Computed values

Q: What does DFT (r2SCAN) give for ZrNb2Co9 (R-3m)?
A: The states at the Fermi level is 1.13 per eV per atom.

Q: What does DFT (r2SCAN) give for EuPd2Sn2 (P4/nmm, #129)?
A: The states at Fermi level with spin-orbit coupling is 0.83 per eV per atom.

Q: What does r2SCAN+U shifted to the HSE06 gap give for double perovskite Sr2CoUO6?
A: The refractive index at long wavelengths is 2.07, the electronic permittivity is 4.29, the refractive index at 589 nm is 2.13, the birefringence at long wavelengths is 0.010, the birefringence at 589 nm is 0.011 and the Abbe number is 22.

Task: estimate the r2SCAN+U+rVV10 result for Na4FeI6F (F-43m, #216).
Answer: mean Bader charge (Na) 0.87 e, mean Bader charge (Fe) 1.24 e, mean Bader charge (I) -0.63 e and mean Bader charge (F) -0.91 e

Q: What does DFT (r2SCAN) give for La2Ni4GaP3 (P-4m2, #115)?
A: The nearest neighbours (Ni–P) is 2.35 Å, the nearest neighbours (Ni–Ga) is 2.36 Å and the nearest neighbours (La–P) is 3.08 Å.

Q: What does DFT (r2SCAN) give for Mg6PdBi2 (P-62m, #189)?
A: The density is 5.37 g/cm³.

Q: What does DFT (r2SCAN) give for W5Mo (Cmmm)?
A: The states at Fermi level with spin-orbit coupling is 0.37 per eV per atom.

Task: estimate the hybrid DFT (HSE06) result for AlW2MoO8 (P2/c).
Answer: calculated least direct gap 1.57 eV

Task: estimate the DFT (r2SCAN) result for Hf3V2Ga6 (Pmmn, #59).
Answer: plasma frequency 2.51 eV, rms Fermi velocity 3.19 ×10⁵ m/s, resistivity times mean free path 26.6 ×10⁻¹⁶ Ω m², lowest plasma frequency 1.68 eV, highest plasma frequency 3.33 eV and resistivity times mean free path along best axis 16.5 ×10⁻¹⁶ Ω m²

Q: What does DFT (r2SCAN) give for Y3RhIn3Ge2 (P-62m, #189)?
A: The plasma frequency is 2.76 eV, the rms Fermi velocity is 5.11 ×10⁵ m/s, the resistivity times mean free path is 34.0 ×10⁻¹⁶ Ω m², the lowest plasma frequency is 2.64 eV, the highest plasma frequency is 2.98 eV and the resistivity times mean free path along best axis is 26.2 ×10⁻¹⁶ Ω m².

Task: estimate the DFT (r2SCAN) result for TaPt9Sn2 (P4/mmm, #123).
Answer: electrons per atom (filled shells, Ta 5d) 3.7, band centre from the Fermi level (filled shells, Ta 5d) -4.75 eV, electrons per atom (filled shells, Pt 5d) 9.0, band centre from the Fermi level (filled shells, Pt 5d) -4.08 eV, electrons per atom (filled shells, Sn 5s) 1.4 and band centre from the Fermi level (filled shells, Sn 5s) -8.80 eV

Task: estimate the DFT (r2SCAN) result for NaPbCuF6 (P312, #149).
Answer: formation energy -2.30 eV per atom